DFT results

Compound & Space group & Case & Functional & Remark & log₁₀ K$_{eq}$ for the pairing reaction X + Y ⇌ XY at 100 °C (dilute limit, concentrations normalized per host atom) & log₁₀ K$_{eq}$ for the pairing reaction X + Y ⇌ XY at 400 °C (dilute limit, concentrations normalized per host atom) \\
\hline
Cu & Fm$\bar{3}$m, #225 & interstitial O paired with Ni substituting for Cu, 108-atom host supercell & DFT (r2SCAN) & not checked against measurements; only an order of magnitude, with no vibrational entropy & 2.0 & 1.4 \\